Computed values

We ran r2SCAN+rVV10 on the reaction O-Zr(NMe2)3* → O-Zr(NMe2)(NMeCH2)* + HNMe2 (hydrogen transfer between ligands; following O-H* + Zr(NMe2)4 → O-Zr(NMe2)3* + HNMe2; the grafted Zr is bonded to two O of the surface) on hydroxylated monoclinic ZrO2(-111) with 4.5 bridging OH/nm² (1.33 nm² cell) and found that its zero-point correction to the activation barrier is -0.12 eV and its zero-point correction to the reaction energy (to the separated products) is -0.03 eV.

When a Ga atom (bonded to 4 O at 1.84 to 1.88 Å) in amorphous phase of In-Ga-Zn-O with 1:3:2 cation stoichiometry (defect-free, quenched sample 4) is calculated with r2SCAN with semicore states (remark: such values missed their lab check; a learned potential made the glass), the quadrupole coupling C_Q of ⁷¹Ga is -18.9 MHz.

When the gas-phase dissociative electron attachment e⁻ + MoCp2Br2 → MoCp2Br + Br⁻ is calculated with PBE0-D3(BJ)//ωB97X-D3(BJ) (remark: not checked against measurements), the thermochemical threshold energy at 0 K is -0.88 eV.

When a free pair of neutral boron and iridium atoms (lowest electronic state found, the interaction energy over the bare nuclei's repulsion) is calculated with scalar-relativistic r2SCAN (remark: not checked against measurements), the screening function (0.2 Å apart) is 0.221, the screening function (0.25 Å apart) is 0.169, the screening function (0.3 Å apart) is 0.133, the screening function (0.35 Å apart) is 0.105, the screening function (0.4 Å apart) is 0.0832 and the screening function (0.45 Å apart) is 0.0666.

We ran ωB97M-V/C-PCM//B3LYP-D4 on the formation of [BH4]⁻ and SiH2F(OH) from [SiH2(OH)(BH3)]⁻ and HF in aqueous solution (undissociated molecules at 1 mol/L in pure water, no explicit solvent) (remark: ωB97M-V favors borates' fluorination far too much, to judge by measurements; continuum solvation is poor at so high a charge) and found that its Gibbs energy of reaction at 25 °C is -132.2 kJ/mol.

We ran r2SCAN ΔSCF on r2SCAN+rVV10 geometries on a C atom (in C7H9Ru; bonded to H, 2 C and Ru; one of 4 alike) of the adsorbed product of the step N-H* + Ru(EtCp)2 → N-Ru(EtCp)* + EtCpH on NH2/NH-terminated β-Si3N4(0001) with 6.0 NH2 nm⁻² and 6.0 NH nm⁻² (coverage 0.67 per nm²) (remark: not checked against measurements; the product may have lower forms) and found that its core-level C 1s binding-energy shift (relative to C bonded to H, 2 C and Ru in gaseous Ru(EtCp)2, 1.43, 1.43 and 2.18 Å from its heavy neighbours) is -1.14 eV, its initial-state part of the C 1s shift (relative to C bonded to H, 2 C and Ru in gaseous Ru(EtCp)2, 1.43, 1.43 and 2.18 Å from its heavy neighbours) is -0.28 eV and its final-state (screening) part of the C 1s shift (relative to C bonded to H, 2 C and Ru in gaseous Ru(EtCp)2, 1.43, 1.43 and 2.18 Å from its heavy neighbours) is -0.86 eV.

We ran DFT-r2SCAN on the Σ29 (520)[001] symmetric tilt grain boundary in CsCl-type NiAl and found that its radius of the largest interstitial hole, to the nearest nucleus is 2.11 Å.

When the reaction CuI* + Al* → AlI* + Cu* on Al-terminated θ-CuAl2(001) is calculated with RPBE//rev-vdW-DF2 (remark: this method puts whole depositions too far uphill; the surface itself rearranges), the reaction energy (each species adsorbed separately) is 0.55 eV.

We ran harmonic transition-state theory on optB88-vdW//rev-vdW-DF2 on the elementary step SiH2OCH3* + * → CH3O* + SiH2* on Si-terminated TaSi2(10-12) (remark: the same calculation in rev-vdW-DF2 missed its lab check on barriers) and found that its log10 of the backward rate constant in s⁻¹ (300 °C, per site at unit coverages) is 9.5.

When the gas-phase dissociative ionization e⁻ + CuClBr → CuCl + Br⁺ + 2 e⁻ is calculated with r2SCAN-D4//ωB97X-D3(BJ) (remark: not checked against measurements; the double hybrid and the other functionals disagree), the thermochemical threshold energy at 0 K is 14.60 eV.

When the reaction Si-H* + MoO2Cl2 → Si-MoO2Cl* + HCl (ligand exchange on a hydrogen-ended surface) on Si(110), with one H on each top Si atom (1.25 nm² cell) is calculated with HSE06-D3(BJ)//r2SCAN+rVV10 with a ωB97M-V cluster correction (remark: not checked against measurements), the adsorption energy before reaction (negative if bound) is -0.45 eV, the reaction energy (from the separated reactants to the separated products) is 0.57 eV, the reaction energy (from the separated reactants to the adsorbed products, before desorption) is 0.41 eV and the desorption energy of the gaseous product is 0.16 eV.

We ran a collision-limit estimate on ωB97M(2)//PBE0-D3(BJ) on the gas-phase reaction MoO2(iPr-amd)2 → MoO2(iPr-amd) + iPr-amd (iPr-amd: N,N'-diisopropylacetamidinato) (remark: not checked against measurements) and found that its log10 of an upper bound on the high-pressure rate constant in s⁻¹ (200 °C) is -11.1, its log10 of an upper bound on the high-pressure rate constant in s⁻¹ (300 °C) is -5.2 and its log10 of an upper bound on the high-pressure rate constant in s⁻¹ (400 °C) is -1.1.